Calculated properties

Formula; Symmetry; Method; Result
CaAl₂Si₂O₈; P3̄c1, No. 165; r2SCAN meta-GGA; net magnetic moment μ 0.00 μ_B/atom
MnF2·2H2O; Imm2; r²SCAN+rVV10; ΔE_f -1.66 eV/atom
Ca7Zr3Sb2O18; P3; HSE06 hybrid DFT; calculated minimum direct energy gap 5.71 eV
chalcopyrite CuBSe₂; I4̄2d, No. 122; r²SCAN+rVV10; "density 5.77 g/cm3; E_compound − E_competing phases 33 meV per atom; E_coh per atom 4.15 eV/atom"
V₂ReBr₈; P2, No. 3; r²SCAN+U; ΔE_f -0.83 eV/atom
Pd₃S₄Cl₂; C2/m, No. 12; r²SCAN+rVV10; "density 4.76 g/cm3; E_coh per atom 3.61 eV/atom"
LiNi₄O₅; C2/m, No. 12; r²SCAN+U; "highest magnetic moment on any atom 1.62 μ_B; saturation magnetization 0.00 T; absolute value of the spin polarization at E_F 0.0 %; energy of the lowest non-ferromagnetic order relative to the ferromagnetic state -13 meV per magnetic atom"
Ag2MnO4Cl; P4/nmm; r²SCAN+rVV10; "density 5.06 g/cm3; E_compound − E_competing phases 83 meV per atom; E_coh per atom 3.73 eV/atom"
GdZnPO; R-3m; HSE06 hybrid DFT; "highest magnetic moment on any atom 6.87 μ_B; saturation magnetization 0.00 T; energy of the lowest non-ferromagnetic order relative to the ferromagnetic state -3 meV per magnetic atom"
Co₂Fe₂As₃S₅; P1, No. 1; r2SCAN meta-GGA; ΔE_f -0.39 eV/atom
Y₅Sb₃; P6₃/mcm, No. 193; DFT (PBE); average volume per atom 27.7 Å3/atom
RbLuF₄; P4/mmm, No. 123; HSE06 hybrid DFT; average volume per atom 15.9 Å3/atom